Crystal & Space group & Functional & ⟨d⟩ from the Ni site to its 9 NNs [Å] \\
\hline
Ni$_2$AgSn$_6$ & C2/m, No. 12 & DFT-r2SCAN & 2.754 \\